Simulation summary

SiCl₄/TiC(100) adsorption system with a bare substrate, intact molecule, surface coverage 0.82 nm^-2; rev-vdW-DF2; d_min(Si_ads-C_surf) 1.84 angstrom